Ta5Cu4Ge4 (I4/m, #87) by PET-OMat-S (machine-learned potential) (remark: without LO-TO splitting) → top optical phonon 278 cm⁻¹
majindeite (Mg2Mo3O8), iron-on-magnesium substitution (4-fold site), 1/4 substitution by HSE06 (remark: doubtful: it includes the strain energy of another functional's geometry) → substitution energy 3.0 eV
SrLaAu3(001) surface (Cmcm, #63), d_slab = 6.9 Å by PBEsol → surface energy 0.9 J/m²
HfTiCu(001) surface (P4/nmm, #129), d_slab = 10.6 Å by r2SCAN+D3(BJ)-ATM → surface energy 2.8 J/m²
ScAl5N6 (P3m1), neutral N vacancy (site 2 of 6), 48-atom cell by HSE06 → calculated widest gap near the Fermi level 1.344 eV, calculated gap between filled and empty levels 0.794 eV, net spin moment of the cell 1 μB, largest spin moment on one atom 0.088 μB
SnHfSe3 (P21/m, #11), two-dimensional crystal, number of layers: 1 by LDA → electron affinity 5.1 eV
AlPS4 (C2/m), sheet, 3 layers by BLYP+D3 → ionization potential 5.6 eV
LaY4Al5 (P4/mmm, #123) by PBEsol → lowest optical phonon at the zone centre (negative if imaginary) 64.57 cm⁻¹
SrPt4Ga2 (P42/mnm, #136), neutral boron in an interstitial position, 28-atom simulation cell by HSE06 → density of states within about 0.4 eV of the Fermi level 0.275 states/eV per atom
LaLuO3 (lanthanum lutetium oxide) (P3m1, #156), (11-20) slab, d_slab = 3.7 Å by HSE06@PBE → electron affinity 1.4 eV
Sn2TiPtS4Te4 (Cm, #8) by PBEsol → energy of formation -0.5 eV per atom
U2PtC2 (I4/mmm), (110) surface, 4.9 Å film by r2SCAN+SOC (remark: doubtful: it includes the strain energy of another functional's geometry) → surface energy 1.3 J/m²